Crystal; Space group; Functional; Computed electronic band gap [eV]
MnFePtCo; Pmmm; rSCAN; 0.00